Simulation summary

| Compound | Symmetry | Functional | Lowest ω_opt(Γ) (< 0 if imaginary) [cm⁻¹] |
|---|---|---|---|
| In2Se | P-3m1 | SevenNet-0 (machine-learned potential) | 35.79 |